Within HSEsol, rhombohedral ScCd3InO6 (R3m) is found to have a calculated largest spacing between adjacent energy levels near the Fermi level of 1.629 eV and a calculated E_LUMO − E_HOMO of 1.629 eV.

Within HSE, In replacing Mg in monoclinic Mg2TeO5 (C2/c) (25% In) is found to have a calculated largest spacing between adjacent energy levels near the Fermi level of 2.654 eV and a calculated E_LUMO − E_HOMO of 0.000 eV.